First-principles data

According to PBEsol, In5NSb4 (I-4, No. 82) has a calculated E_g of 0.00 eV.
At the HSE12s level, ZnHfN2 (I41/amd, No. 141) shows a calculated E_g of 2.12 eV.
At the CAM-B3LYP level, BaTa2As2O11 (R-3m, No. 166) (ε_biax = -2.4% in the (11-20) plane) shows a calculated E_g of 7.60 eV.
According to HISS, TiS (P63/mmc) (-2.4% biaxial strain in the (10-10) plane, other dimensions held) has a calculated E_g of 0.00 eV.